DFT results

We ran r2SCAN+U ΔSCF, scaled to measurement on cubic Ba2CaTeO6 (Fm-3m, cubic) and found that its predicted lowest Ce³⁺ 4f → 5d excitation energy is 3.41 eV.

When an interstitial Co atom (Co_i) in orthorhombic ZrTi4N6 (Cmcm, orthorhombic) is calculated with r²SCAN, the single-atom cobalt binding energy in the host is -1.51 eV, the relaxation volume Ω_rel of an interstitial cobalt atom is 8.5 Å^3 and the change in total magnetic moment of the cell on adding one Co atom is 0.00 μ_B.

When an orthorhombic HfTi2Ge(131) slab (Cmcm, orthorhombic) (slab: large) is calculated with RPBE, the ΔE_H (RPBE) is -1.08 eV.

When fersmite (calcium metaniobate) is calculated with G0W0@r2SCAN (with r2SCAN's spin-orbit coupling added), the theoretical smallest direct gap from G0W0 with spin-orbit coupling is 5.83 eV and the theoretical G₀W₀+SOC gap difference E_g(direct) − E_g(fundamental) is 0.08 eV.

When the (111) surface of orthorhombic iron monoboride (FeB) (Cmcm, orthorhombic) is calculated with RPBE, the ΔE_H (RPBE) is -0.185 eV, the RPBE adsorption energy of CO is -1.22 eV and the relative adsorption energy E_ad(H) − E_ad(CO) at the RPBE level is 1.04 eV.

We ran r²SCAN on MnRh (Pm-3m) (remark: the magnetic order is undecided) and found that its magnetic moment per atom is 0.00 Bohr magnetons per atom.

When Cu2BeSiTe4 (I-4) is calculated with HSE06, the theoretical lowest direct bandgap is 1.69 eV and the theoretical E_g^SOC is 1.15 eV.

We ran r2SCAN+rVV10 on monoclinic tantalum iridium telluride (TaIrTe4) (P2/m, monoclinic) and found that its enthalpy of formation is -0.24 eV per atom.

When monoclinic W11Cr5 (Pm, monoclinic) is calculated with r²SCAN, the bulk modulus K is 249 GPa.

When the (001) surface of CaY2S2F4 (I4/mmm) is calculated with r²SCAN, the IP is 6.93 eV.

We ran r²SCAN on orthorhombic Ca2IrSi (Amm2, orthorhombic) and found that its enthalpy of formation is -0.64 eV per atom.

When a chalcopyrite lithium gallium telluride(110) slab (I-42d, tetragonal) is calculated with band alignment (HSE06, as a correction to r2SCAN+rVV10) (remark: about 0.4 eV more on a face of like energy), the HSE06 driving force for photocatalytic H₂ evolution at pH 7 is 0.63 eV.

We ran HSE06 on CsCuO2 (Cmcm) and found that its theoretical band-gap energy is 3.02 eV.

We ran r²SCAN on tetragonal La2Y2O (P4/mmm, tetragonal) and found that its highest magnetic moment on any atom is 0.17 μ_B, its magnetic polarization J is 0.08 T and its absolute value of the spin polarization at E_F is 3 %.

We ran r2SCAN+rVV10 on tetragonal LaRuGa3 (I4mm, tetragonal) and found that its Wulff-averaged surface energy is 1.306 J/m^2, its Wulff area fraction of the main facet family is 26 %, its equilibrium morphology flatness is 1, its elongation of the Wulff shape is 1.05, its ECS sphericity is 0.97 and its energy of formation of a 5 nm nanocrystal is -0.338 eV per atom.

When an interstitial H atom (H_i) in rhombohedral germanium diiodide (GeI2) (R-3m, rhombohedral) is calculated with the study of a defect in HSE06 (with r2SCAN+rVV10's lattice and size correction), the HSE06 donor ionization energy is 1.39 eV, the HSE06 defect acceptor level above the VBM is 1.19 eV, the deepest defect transition level measured from the nearer of the VBM and CBM (HSE06) is 1.19 eV and the HSE06 ΔE_form(H_i, q = +1) at the top of the valence band with the chemical potential taken from H2 gas is 0.80 eV.

When hexagonal TiMoN2 (P-6m2, hexagonal) is calculated with r²SCAN, the magnetic moment per atom is 0.00 Bohr magnetons per atom.

When monoclinic RbBiGeS4 (P2_1/c, monoclinic) is calculated with HSE06, the theoretical band-gap energy is 2.73 eV. When RbBiGeS4 (monoclinic) is measured, the band gap is 2.23 eV.

When monoclinic Na4MgSi2Se6 (C2, monoclinic) is calculated with r²SCAN, the enthalpy of formation is -1.13 eV per atom.

We ran r²SCAN on rhombohedral LiTi3Rh4 (R-3m, rhombohedral) and found that its mass density is 8.26 g/cm^3, its ΔE vs. competing phases is 8 meV/atom, its cohesive energy E_c is 5.46 eV per atom and its total DOS at the Fermi energy is 0.73 per eV per atom.

When an orthorhombic SrPdIn2(112) slab (Cmcm, orthorhombic) is calculated with r²SCAN, the surface energy γ is 0.78 J/m^2.

We ran r²SCAN on Ca3Ni3Ga8 (Immm) and found that its enthalpy of formation is -0.47 eV per atom.

We ran r2SCAN+U on beta-chromium arsenate and found that its cell volume per atom is 11.2 Å3/atom.

When monoclinic Ba3Cu4As4 (C2/m, monoclinic) is calculated with r²SCAN, the cell volume per atom is 23.7 Å3/atom.